At the rev-vdW-DF2//r2SCAN+rVV10 level, the reaction Si2H6(g) → Si2H5* + H* (dissociative adsorption) at the two atoms of one dimer (bare Si and bare Si) on clean Si(001)-2×1 with a lateral cell of four dimers (cell cross-section 1.18 nm² parallel to the surface) (remark: r2SCAN+rVV10 missed its lab check on barriers) shows a ΔE‡ (from the adsorbed state) of 0.17 eV, an energy of the transition state above the separated reactants of -0.35 eV, an activation energy for the back reaction of 1.96 eV and an overall activation energy, largest rise from any state to a later one of 0.17 eV.

At the HSE06-D3(BJ)//r2SCAN+rVV10 level, the reaction tBuCOOH → O2CtBu* + H* (by O-H scission, opening one of the surface's Si-O bonds; tBuCOOH = pivalic acid) on methylated a-SiO2 representing SiOCH, with surface densities of 2.8 nm⁻² for Si-CH3 and 1.4 nm⁻² for OH (cell footprint 1.45 nm²) (remark: r2SCAN+rVV10 missed its lab check on barriers; one patch of a glass that a learned potential made; the slab may have a lower form) shows a barrier height measured from the adsorbed state of 1.20 eV and a saddle-point energy relative to the isolated reactants of 0.28 eV.

At the ωB97M-V//r2SCAN+rVV10 level, the reaction O-H* + Ru(EtCp)2 → O-Ru(EtCp)* + EtCpH (Ru(EtCp)2 = bis(ethylcyclopentadienyl)ruthenium) on hydroxylated monoclinic ZrO2(-111) facet bearing 4.5 bridging OH groups per square nanometer (cell footprint 1.33 nm²) (remark: r2SCAN+rVV10 missed its lab check on barriers) shows a barrier height measured from the adsorbed state of 2.20 eV and a saddle-point energy relative to the isolated reactants of 1.01 eV.

At the rev-vdW-DF2//r2SCAN+rVV10 level, the reaction Si2Cl6 → Si(SiCl3)Cl2* + Cl* on bare Cu(111) (0.88 nm² cell) (remark: r2SCAN+rVV10 missed its lab check on barriers; a lower, reacted state exists) shows a barrier height measured from the adsorbed state of 0.75 eV.

According to r2SCAN+rVV10, the reaction Hthd → thd* + H* (by O-H scission, with the H going to the surface's N; Hthd = 2,2,6,6-tetramethyl-3,5-heptanedione (enol)) on bare TiN(100) (1.78 nm² cell) (remark: this method missed its lab check on barriers; a structure isn't fully relaxed; the path was followed in a higher electronic state) has a barrier height measured from the adsorbed state of 1.07 eV and a saddle-point energy relative to the isolated reactants of -1.30 eV.

At the rev-vdW-DF2//r2SCAN+rVV10 level, the reaction Ru(EtCp)(C7H8)* + H2 → RuH(C7H8)* + EtCpH on Cu2O(100) with 5.6 bridging OH per nm² (a model of copper's native oxide), carrying the product of Ru(EtCp)2 → C14H17Ru* + H* (by C-H scission, and then H2O leaves to the gas, taking the surface's OH with it) (cell footprint 1.43 nm²) (remark: not checked against measurements; the precursor's own reaction is doubtful; the reference surface relaxed to a lower form; the surface rearranged as it relaxed) shows a barrier height measured from the adsorbed state of 1.82 eV, a saddle-point energy relative to the isolated reactants of 1.71 eV, an adsorbed-product state energy with respect to the isolated reactants of 1.61 eV, an overall energy change of reaction from isolated reactants to isolated products of 2.43 eV and an E_des of the gaseous product of 0.82 eV.

At the HSE06-D3(BJ)//r2SCAN+rVV10 with a ωB97M-V cluster correction level, the reaction N-H* + SiH3(NiPr2) → N-SiH2(NiPr2)* + H2 (first ligand exchange) on (0001) surface of β-Si3N4 covered with NH2 (6.0 nm⁻²) and NH (6.0 nm⁻²) (calculated in a cell of 1.50 square nanometers) (remark: r2SCAN+rVV10 missed its lab check on barriers; a higher saddle may lie on the way) shows an intrinsic activation energy (adsorbed state to transition state) of 1.59 eV, a ΔE_TS (vs. separated reactants) of 0.98 eV, a reverse activation energy relative to the adsorbed products of 2.10 eV and a largest energy rise from any state to any later state along the reaction coordinate, including product desorption of 1.59 eV.

At the RPBE//r2SCAN+rVV10 level, the reaction C (second layer) + Ge (top layer) → C (top layer) + Ge (second layer) (direct exchange between the top two layers; the two bonded atoms swap places directly, with no adatom or vacancy to help) on chlorine-covered germanium (001) 2×1 surface (cell cross-section 2.56 nm² parallel to the surface) (remark: not checked against measurements) shows a barrier height of 2.56 eV and an activation energy for the back reaction of 2.00 eV.

According to r2SCAN on r2SCAN+rVV10 geometries, the reaction Si-N + H2O → Si-OH + H-N of one molecule with one Si-N bond in amorphous SiBCN with 8% H (modelled as Si28B24N54C8H10) (mean over 3 typical bonds) (remark: barely checked against measurements; the glass is a bond-switching model; this glass's gap and easiest reactions may be those of defects; probably about 0.2 eV too low, to judge by coupled cluster on molecules; many such bonds gave no path; at some sites the attacked bond doesn't fully break; at some sites it includes the molecule's move from another atom, where it may react more easily) has an energy barrier relative to the most stable pre-reaction complex at the bond of 1.58 eV.

At the ωB97M-V//r2SCAN+rVV10 level, the reaction O-H* + SiMe3(NMe2) → O-SiMe3* + HNMe2 (first ligand exchange) on GaAs(110), with one OH on each top Ga and one H on each top As (1.35 nm² cell) (remark: r2SCAN+rVV10 missed its lab check on barriers) shows a ΔE‡ (from the adsorbed state) of 0.82 eV, an energy of the transition state above the separated reactants of 0.09 eV, a reverse activation energy from the adsorbed products of 1.57 eV and an overall barrier height, largest energy difference between any state and a later, higher one, counting desorption of 0.82 eV.

According to RPBE//r2SCAN+rVV10, the reaction SiH3* → SiH2* + H* (decomposition of an adsorbed fragment; the group's H moves to a surface C atom that is two bonds from its site) at two neighbouring top atoms (C-SiH3 and bare C) on otherwise H-covered 4H-SiC(000-1) (0.98 nm² cell) (remark: r2SCAN+rVV10 missed its lab check on barriers) has a barrier height of 0.64 eV and an activation energy for the back reaction of 1.11 eV.

At the ωB97M-V//r2SCAN+rVV10 with a CCSD(T) cluster correction level, the reaction H(g) + CH3* → CH2* + H2(g) (abstraction by a radical) at a surface C atom on otherwise H-covered diamond(001)-2×1 (H bonded to a neighbouring C, A = 1.01 nm² per cell) (remark: r2SCAN+rVV10 missed its lab check on barriers) shows a ΔE‡ (from the adsorbed state) of 0.38 eV, an energy of the transition state above the separated reactants of 0.45 eV, a reverse activation energy from the adsorbed products of 0.68 eV and an overall barrier height, largest energy difference between any state and a later, higher one, counting desorption of 0.45 eV.

At the ωB97M-V//r2SCAN+rVV10 level, the reaction GaCH3(g) + H* → GaH(CH3)* (insertion in a surface bond) at a surface P atom on H-passivated In0.5Ga0.5P(001) with a 2×2 reconstruction (one hydrogen atom per dimer, 1.28 nm² surface cell) (remark: not checked against measurements; one random arrangement of the alloy) shows a ΔE‡ (from the adsorbed state) of 0.87 eV, an energy of the transition state above the separated reactants of 0.32 eV and an activation energy for the back reaction of 1.67 eV.

At the optB88-vdW//r2SCAN+rVV10 level, the reaction H2 → H* + H* (on the surface's metal atoms) on bare cubic TaN(100), distorted (cell footprint 1.54 nm²) (remark: r2SCAN+rVV10 missed its lab check on barriers; a structure isn't fully relaxed; its electronic state is in doubt; the ideal slab's distortion is peculiar to this cell) shows a barrier height measured from the adsorbed state of 0.40 eV and a saddle-point energy relative to the isolated reactants of 0.32 eV.

According to HSE06-D3(BJ)//r2SCAN+rVV10 with a ωB97M-V cluster correction, the etch step (*Ge)(*GeH)2GeH + MeOH(g) → (*Ge)(*GeH)2Ge(OCH3) + H2(g) (MeOH replacing H) on H-Ge(110) surface with each top Ge atom singly terminated (computational cell spanning 1.36 nm² in the surface plane) (remark: r2SCAN+rVV10 missed its lab check on barriers) has a barrier height ΔE‡ above the adsorbed pre-reaction complex of 1.94 eV, a ΔE_TS vs. isolated reactants of 1.72 eV, a reverse activation energy relative to the adsorbed products of 1.85 eV and an overall activation barrier including desorption (largest uphill energy difference from any state to a later one) of 1.94 eV.

At the optB88-vdW//r2SCAN+rVV10 level, the reaction CH3SO3* → CH3* + SO2* + O* at a full inhibitor layer of methanesulfonic acid (bound by MeSO3H → CH3SO3* + ½ H2; 6.1 per nm²) on bare W(110) (1.48 nm² cell) (remark: r2SCAN+rVV10 missed its lab check on layers' densities and losses; other bonds change too) shows an activation energy E_a of 1.35 eV and a largest E_a from a path minimum of 2.71 eV.

At the r2SCAN+rVV10 level, the etch step CCl4(g) → CCl (on 1 Ir) + Cl (on 1 Ir) + 2 Cl (each on 3 Ir) (CCl4 breaking its C-Cl bond) on bare Ir(111) surface (simulation cell with a 1.02 nm² cross-section parallel to the surface) (remark: not checked against measurements; a structure isn't fully relaxed) shows a barrier height measured from the adsorbed state of 0.16 eV, a ΔE_TS (relative to the separated reactants) of -0.75 eV, an energy barrier for the back reaction of 3.24 eV and an overall energy barrier (largest energy rise from any state to any later state) of 0.16 eV.

At the rev-vdW-DF2//r2SCAN+rVV10 level, the etch step *MoOF + *F → MoOF2(g) (the Mo is an adatom, and takes F from the terrace) on Mo(110) with 3.6 F per nm² on its terrace (1.12 nm² cell) (remark: not checked against measurements; a higher saddle may lie on the way; a lower path may exist) shows an activation energy barrier of 0.71 eV and a reverse activation energy from the adsorbed products of 0.02 eV.

According to rev-vdW-DF2//r2SCAN+rVV10, the reaction NH3(g) + CH3* → NH2* + CH4(g) (exchange with a surface group; the molecule's H atom bonds to the surface group's C atom, and the rest of the molecule stays on the surface) at a surface In atom next to Ga on otherwise hydrogen-covered GaN(0001) surface (H coverage of 3/4 monolayer, adjacent Ga-H group, surface supercell of 1.05 nm²) (remark: not checked against measurements) has a ΔE‡ (from the adsorbed state) of 1.43 eV, an energy of the transition state above the separated reactants of -0.25 eV and a reverse activation energy from the adsorbed products of 0.81 eV.

At the RPBE//r2SCAN+rVV10 level, the reaction SiH4(g) + H* → SiH3* + H2(g) (exchange with a surface group; the molecule's H atom bonds to the surface group's H atom, and the rest of the molecule stays on the surface) at a surface P atom on H-passivated GaP(001) with a 2×2 reconstruction (one hydrogen atom per dimer, 1.18 nm² surface cell) (remark: not checked against measurements) shows a ΔE‡ (from the adsorbed state) of 1.48 eV, an energy of the transition state above the separated reactants of 1.66 eV, a reverse activation energy from the adsorbed products of 1.10 eV and an overall barrier height, largest energy difference between any state and a later, higher one, counting desorption of 1.66 eV.

According to HSE06-D3(BJ)//r2SCAN+rVV10, the reaction Ru(EtCp)2 → Ru(EtCp)* + EtCp* (Ru(EtCp)2 = bis(ethylcyclopentadienyl)ruthenium) on a-InGaZnO4 with an OH site density of 6.9 sites/nm² (cell footprint 1.16 nm²) (remark: r2SCAN+rVV10 missed its lab check on barriers; crowded by its periodic images; one patch of a glass that a learned potential made; the saddle covers only part of the step; the slab has a lower form) has a barrier height measured from the adsorbed state of 2.49 eV and a saddle-point energy relative to the isolated reactants of 1.10 eV.

At the RPBE//r2SCAN+rVV10 level, the reaction O-H* + O-GaEt2* → (O)2GaEt* + C2H6 (later ligand exchange; following O-H* + GaEt3 → O-GaEt2* + C2H6; the grafted Ga is bonded to one O and one OH of the surface) on hydroxyl-terminated β-Ga2O3(010), 5.8 terminal OH and 5.8 bridging OH per nm² (cell cross-section 1.37 nm² parallel to the surface) (remark: r2SCAN+rVV10 missed its lab check on barriers) shows a barrier height of 0.59 eV and a reverse activation energy from the adsorbed products of 1.60 eV.

According to r2SCAN on r2SCAN+rVV10 geometries, the reaction Mg-O + H2O → Mg-OH + H-O of one molecule with one Mg-O bond in MgAl2O4 glass (site: one bond selected for low TS energy, length: 2.27 Å, attacked Mg neighbours: 5 O, leaving O neighbours: 2 Al + 2 Mg, angles to the bond at O: 86°, 89°, 127°) (remark: barely checked against measurements; a learned potential made the glass; other bonds change too; probably about 0.2 eV too low, to judge by coupled cluster on molecules; the search is unsure in glasses with a metal; next to no barrier is left with zero-point energy) has an energy barrier relative to the most stable pre-reaction complex at the bond of 0.02 eV.

According to r2SCAN+rVV10, the reaction C2H5* → C2H4 + H* at a full inhibitor layer of iodoethane (bound by EtI → C2H5* + I*; 1.7 per nm²) on a-HfO2 with an OH site density of 6.7 sites/nm² (cell footprint 1.19 nm²) (remark: this method missed its lab check on layers' densities and losses; one patch of a glass that a learned potential made) has an activation energy E_a of 2.03 eV, a ΔE_rxn (adsorbed products) of 1.09 eV, a reaction energy to the separated products of 1.58 eV and an E_des of the gaseous product of 0.50 eV.

According to HSE06-D3(BJ)//r2SCAN+rVV10, the ligand transfer F* + BCl3 → Cl* + BFCl2, which hands Cl to a top Hf atom (originally bonded to 6 F) on HfF4(100) (1.52 nm² cell) (remark: r2SCAN+rVV10 missed its lab check on barriers) has a barrier height measured from the adsorbed state of 0.27 eV, a ΔE_TS (relative to the separated reactants) of -0.24 eV, a reverse activation energy from the adsorbed products of 0.32 eV and a maximum energy climb along the path through desorption, from any state to a later one of 0.27 eV.

At the r2SCAN+rVV10 level, the etch step (*Ge)(*Si)SiCl2 + HCl(g) → (*Si)SiCl3 + *GeH (HCl breaking the Si-Ge back bond; once the site has reacted with 1 Cl2) on Si0.5Ge0.5(100)-(2×1), with one Cl on each dimer atom (1.22 nm² cell) (remark: this method missed its lab check on barriers; a lower path may exist; includes the strain of a crowded layer; one random arrangement of the alloy) shows a barrier height measured from the adsorbed state of 1.69 eV, a ΔE_TS (relative to the separated reactants) of 1.51 eV and an overall energy barrier (largest energy rise from any state to any later state) of 1.69 eV.

According to rev-vdW-DF2//r2SCAN+rVV10, the reaction O-H* + Ru(EtCp)(NC4H4) → O-Ru(EtCp)* + pyrrole (Ru(EtCp)(NC4H4) = (ethylcyclopentadienyl)(pyrrolyl)ruthenium) on a-Al2O3 with an OH site density of 7.2 sites/nm² (cell footprint 1.11 nm²) (remark: r2SCAN+rVV10 missed its lab check on barriers; a lower path may exist; one patch of a glass that a learned potential made; the slab has a lower form) has a barrier height measured from the adsorbed state of 1.78 eV and a saddle-point energy relative to the isolated reactants of -0.06 eV.

According to r2SCAN+rVV10, the reaction NH3(g) + H* → NH2* + H2(g) (exchange with a surface group; the molecule's H atom bonds to the surface group's H atom, and the rest of the molecule stays on the surface) at a surface Ga atom on otherwise adsorbate-free GaN(10-10) surface (cell cross-section 1.32 nm² parallel to the surface) (remark: not checked against measurements) has a ΔE‡ (from the adsorbed state) of 1.87 eV, an energy of the transition state above the separated reactants of 0.14 eV and a reverse activation energy from the adsorbed products of 0.55 eV.

At the rev-vdW-DF2//r2SCAN+rVV10 level, the reaction 2 As (top layer) → As2(g) + a dimer vacancy (desorption of a group V dimer) at the two atoms of one dimer (bare As and bare As) on clean Si(001)-2×1, strained by +3.0% in its plane, with its top layer of As (2.51 nm² cell) (remark: not checked against measurements; for the first to leave a perfect terrace; no saddle was found) shows a barrier height of 6.02 eV.

According to HSE06-D3(BJ)//r2SCAN+rVV10, the reaction H* + H* → H2(g) (recombinative desorption) at neighbouring atoms of two dimers in one row (Si-H and Si-H) on H-passivated Si(001)-(2×1) with a single Ga atom in the closest equivalent top-layer position that has no bond to the reaction site (Ga without H, 2.36 nm² supercell) (remark: r2SCAN+rVV10 missed its lab check on barriers) has a barrier height of 2.29 eV, a reverse activation energy from the adsorbed products of 0.05 eV and an overall barrier height, largest energy difference between any state and a later, higher one, counting desorption of 2.32 eV.

According to RPBE//r2SCAN+rVV10, the reaction Ru(dmbd)(CO)3 → C9H9O3Ru* + H* (by C-H scission, on the surface's metal atoms; Ru(dmbd)(CO)3 = tricarbonyl(2,3-dimethylbutadiene)ruthenium) on Ru(0001)-(2×2)-O (0.25 ML, hcp sites) (cell footprint 1.01 nm²) (remark: r2SCAN+rVV10 missed its lab check on barriers) has a barrier height measured from the adsorbed state of 1.97 eV and a saddle-point energy relative to the isolated reactants of 1.70 eV.

According to RPBE//r2SCAN+rVV10, the ligand transfer F* + TiCl4 → Cl* + TiFCl3, which hands Cl to a top Ga atom (originally bonded to 5 F) on fivefold-coordinated site on GaF3(01-12) (simulation cell with a 2.01 nm² cross-section parallel to the surface) (remark: r2SCAN+rVV10 missed its lab check on barriers; no saddle was found; the ligand ends on another atom) has a barrier height measured from the adsorbed state of -0.59 eV and a maximum energy climb along the path through desorption, from any state to a later one of 0.41 eV.